DFT results

MnCoPd2Cu8 (space group I4mm) was studied in DFT (r2SCAN), where its density of states within about 0.4 eV of the Fermi energy equals 0.401 states/eV per atom, its spin polarization near EF equals -25.50 % and its maximum site-projected spin moment equals 3.901 μB.

BaPdPt2O6 (space group Cmmm) (fixed SrPdPt2O6 cell) was studied in SCAN+rVV10, where its density of states within about 0.2 eV of the Fermi energy equals 0.129 states/eV per atom.

TiMoGe (space group Pnma) (at 2.5 GPa) was studied in DFT (r2SCAN), where its density of states within about 0.4 eV of the Fermi energy equals 0.493 states/eV per atom.

Within hybrid DFT (HSE06), vacancy-ordered double perovskite Cs2TeBr6 (+0.75% [001] uniaxial strain) is found to have a ρ_calc of 4.103 g/cm3, a mean distance to the closest neighbouring atom of 2.982 Å, a shortest Br–neighbor distance in the first coordination shell of 2.703 Å and a longest Br bond length in the first coordination shell of 2.706 Å.

Within BEEF-vdW, NbIrCuAl (space group P-43m) is found to have a density of states within about 0.4 eV of the Fermi energy of 0.521 states/eV per atom and a total energy with respect to the F-43m-ordered phase of 97.06 meV/atom.

Within DFT (r2SCAN), Ca2Cu6P5 (space group I4/mmm) (-1.6% biaxial strain in the (001) plane) is found to have a strain along the (001) plane normal of 1.441 %.

CaNi2O3 (space group Immm) was studied in DFT (r2SCAN), where its ρ_calc equals 5.391 g/cm3, its mean distance to the closest neighbouring atom equals 2.092 Å, its length of lattice vector a equals 3.086 Å, its length of lattice vector b equals 4.472 Å, its unit-cell edge length c equals 9.172 Å and its average distance from the Ni site to its 4 nearest neighbors equals 2.106 Å.

Pt3Pd5 (space group I-4m2) was studied in PET-OMat-S (machine-learned potential), where its arithmetic mean of the Voigt and Reuss shear moduli equals 44.54 GPa, its Hill-averaged Young's modulus equals 124.1 GPa, its elastic stiffness coefficient c11 equals 223.7 GPa, its elastic stiffness coefficient c12 equals 174.5 GPa, its elastic stiffness coefficient c13 equals 179.3 GPa and its elastic stiffness coefficient c33 equals 224.2 GPa.

Ga2SSe2 (space group I41md) (at 2 GPa) was studied in hybrid DFT (HSE06), where its calculated smallest valence-to-conduction band gap at the same k-point equals 2.993 eV and its median photon energy hν for optical transitions equals 6.900 eV.

Mn3HgS4 (space group Pmm2) was studied in hybrid DFT (HSE06) (remark: not the ground state), where its maximum site-projected spin moment equals 4.534 μB.

Within rev-vdW-DF2, CrMn3Te8 (space group R-3m) is found to have a heat of formation of -0.18 eV atom⁻¹.

Lu4AsTe3 (space group Cmmm) was studied in DFT (r2SCAN), where its length of lattice vector a equals 8.508 Å, its length of lattice vector b equals 11.94 Å, its unit-cell edge length c equals 4.168 Å, its ρ_calc equals 9.079 g/cm3, its mean distance to the closest neighbouring atom equals 2.872 Å and its shortest Te–neighbor distance in the first coordination shell equals 2.987 Å.